rock-salt SnP in Fm-3m by DFT (PBEsol) (remark: without LO-TO splitting) => highest Γ-point phonon frequency 135 cm⁻¹
Au2BrI in P-421m, -0.5% uniaxial strain along [110] by r2SCAN+D3(BJ) (remark: without LO-TO splitting) => highest Γ-point phonon frequency 227 cm⁻¹
RhPdZnAl in P4mm by DFT-LDA (remark: without LO-TO splitting) => highest Γ-point phonon frequency 339 cm⁻¹
RbGaH4 in F-43m, -0.5% biaxial strain in the (111) plane by r2SCAN meta-GGA (remark: without LO-TO splitting) => highest Γ-point phonon frequency 1870 cm⁻¹
GaAlN2 in Pmmn, at 8 GPa by r2SCAN meta-GGA (remark: without LO-TO splitting) => highest Γ-point phonon frequency 732 cm⁻¹
HfSeH2 in Pmn21, +2% uniaxial strain along [100] by DFT (PBEsol) (remark: without LO-TO splitting) => highest Γ-point phonon frequency 1350 cm⁻¹
SrCaYAgSe4 in P2/m by DFT (PBEsol) (remark: without LO-TO splitting) => highest Γ-point phonon frequency 230 cm⁻¹
Ge2CdS2Te in P3m1 by r2SCAN meta-GGA (remark: without LO-TO splitting) => highest Γ-point phonon frequency 239 cm⁻¹
Sc4Au3In in R-3m by HSE06 hybrid DFT (remark: without LO-TO splitting) => highest Γ-point phonon frequency 222 cm⁻¹
In3GaP3As in Pm, at 6 GPa by DFT (PBEsol) (remark: without LO-TO splitting) => highest Γ-point phonon frequency 381 cm⁻¹
Ga3B4P7 in I-4m2 by HSE06 hybrid DFT (remark: without LO-TO splitting) => highest Γ-point phonon frequency 739 cm⁻¹
Ba2ZnH6 in P-3m1, -1.2% biaxial strain in the (0001) plane by r2SCAN+D4 (remark: without LO-TO splitting) => highest Γ-point phonon frequency 1261 cm⁻¹